| formula | case | theory | remark | binding energy Eb of the chlorine 2p3/2 level with respect to the vacuum level of the surface without adsorbates (calibrated to one measured line) [eV] |
|---|---|---|---|---|
| hydroxyl-covered m-HfO₂(-111) with terminal OH at 2.3/nm², bridging OH at 2.3/nm² and H₂O at 2.3/nm² | Cl atom (no bond to the surface; accepting 3 H bonds from O) of reacted SiCl4 (split into Cl3Si (on Hf and O) and Cl (with no bond to the surface)), adsorbed at a surface density of 0.76 × 10¹⁴ per cm² | r²SCAN ΔSCF on r²SCAN+rVV10 geometries | its lab check passed, but had no case like this; other products may be lower | 202.22 |